Compound  Symmetry  Functional  Remark  Result
Bi<sub>4</sub>Cu<sub>3</sub>V<sub>2</sub>O<sub>14</sub>  P-1  r2SCAN+U  -  average Bi Bader charge 2.00 e; average Cu Bader charge 1.20 e; average V Bader charge 2.26 e; average O Bader charge -1.15 e
FeCoIr2  P4/mmm  DFT-r2SCAN  -  perceptual lightness L* 89; color coordinate a* -1; b* (CIELAB color) 1; C*<sub>ab</sub> 2
Y5Sc  Cmmm  DFT-r2SCAN  -  E<sub>form</sub> 0.07 eV atom⁻¹
YScAg<sub>4</sub>  C2/m  DFT-r2SCAN  metallic, and in good metals electrons carry most of the heat  ratio of bulk to shear moduli (K/G) 2.50; v<sub>l</sub> 4.17 km/s; transverse elastic wave velocity v<sub>t</sub> 2.13 km/s; mean sound velocity v<sub>m</sub> 2.39 km/s; Debye characteristic temperature 262 K; minimal lattice thermal conductivity (k<sub>min</sub>) 0.64 W/(m K)
Na<sub>3</sub>BaSr<sub>2</sub>As<sub>2</sub>P  Amm2  r2SCAN+rVV10  -  hole effective mass along [100] 0.18 m_0; b-axis hole effective mass 1.2 m_0; m<sub>h</sub>* (∥ c) 1.8 m_0
Y2Sc4C3S3  C2/c  DFT-r2SCAN  -  calculated minimum direct energy gap 0.68 eV
NaGa<sub>2</sub>Br<sub>3</sub>  I4/mmm  r2SCAN with spin–orbit coupling  -  hole-band spin splitting 0.00 meV; spin-splitting coefficient α<sub>VB</sub> 0.00 eV Å; spin splitting Δ<sub>CB</sub> 0.00 meV; conduction band spin splitting parameter α<sub>c</sub> 0.00 eV Å
Na3NiCo3O8  R-3m  r2SCAN+U shifted to the HSE06 gap  -  calculated offset of the absorption onset above the band gap 0.04 eV; direct optical absorption onset E<sub>onset</sub> at 10 μm⁻¹ 2.90 eV; 589 nm absorption coefficient due to k-conserving transitions 0.00 per μm; ideal solar cell efficiency for a 0.5 μm thick absorber with direct absorption only 9.2 %
DyFe2PaO8  I-4m2  r2SCAN+U shifted to the HSE06 gap  4f levels left out  calculated offset of the absorption onset above the band gap 0.31 eV; direct optical absorption onset E<sub>onset</sub> at 10 μm⁻¹ 2.00 eV; 589 nm absorption coefficient due to k-conserving transitions 18 per μm; ideal solar cell efficiency for a 0.5 μm thick absorber with direct absorption only 21.1 %
K3Sc2US6  C2/m  r2SCAN shifted to the HSE06 gap  -  calculated offset of the absorption onset above the band gap 0.01 eV; direct optical absorption onset E<sub>onset</sub> at 10 μm⁻¹ 1.18 eV; 589 nm absorption coefficient due to k-conserving transitions 5.5 per μm; ideal solar cell efficiency for a 0.5 μm thick absorber with direct absorption only 28.8 %
Sr<sub>2</sub>Ni<sub>3</sub>Sn<sub>5</sub>  Ibam  DFT-r2SCAN  -  shortest Ni–Sn distance 2.55 angstrom; shortest Sr–Sn distance 3.19 angstrom
NiPd<sub>3</sub>Au<sub>4</sub>  I4/mmm  DFT-r2SCAN  -  E<sub>form</sub> -0.04 eV atom⁻¹